{"compound": "gaseous bis(acetylacetonato)zinc (Zn(acac)2)", "system": "Zn atom (bonded to 4 O), gas phase, single molecule", "method": "r²SCAN+rVV10", "bond distance R(Zn–O) [Å]": 1.93}